Within PBEsol, MgSn2O3 [P21/m] is found to have an atomic volume of 18 Å3/atom.